DFT results

Sc5Se4 (space group I4/m)
functional: r2SCAN meta-GGA
ΔH_f: -1.51 eV per atom

MnNi3Ge2 (space group P63/mmc)
functional: r2SCAN meta-GGA
ΔH_f: -0.27 eV per atom

InSb4F13 (space group I-4)
functional: r2SCAN meta-GGA
average QTAIM atomic volume of In: 29.8 Å3
average QTAIM atomic volume of Sb: 18.1 Å3
average QTAIM atomic volume of F: 15.0 Å3

RhMgCa4 (space group C2/c)
functional: r2SCAN meta-GGA
remark: elastically unstable
C11: 47.0 GPa
C12: 13.6 GPa
C13: 15.3 GPa
C22: 44.4 GPa
C23: 13.6 GPa
C33: 46.7 GPa